Simulation summary

At the transition-state theory on HSE06-D3(BJ)//r2SCAN+rVV10 level, the reaction C5H13O2Si* + H* → C3H8 + C2H6O2Si* at a full inhibitor layer of trimethoxy(propyl)silane (bound by Si(nPr)(OMe)3 + H* → SiC5H13O2* + CH4O; 2.0 per nm²) on amorphous WO3 with 4.1 OH per nm² (a model of tungsten's native oxide) (1.46 nm² cell) (remark: r2SCAN+rVV10 missed its lab check on layers' densities and losses; a higher saddle may lie on the way; a lower path may exist; one patch of a glass that a learned potential made; with estimated vibrations) shows a log10 of the forward rate constant in s⁻¹ at 250 °C of -8.6.

At the transition-state theory on optB88-vdW//r2SCAN+rVV10 level, the reaction C8H18O3P* → C8H17* + HO3P* at a full inhibitor layer of octylphosphonic acid (bound by OctPO3H2 → PC8H18O3* + ½ H2; 5.7 per nm²) on clean Ru(0001) surface (1.57 nm² cell) (remark: r2SCAN+rVV10 missed its lab check on layers' densities and losses; with estimated vibrations) shows a log10 of the forward rate constant in s⁻¹ at 250 °C of -15.0.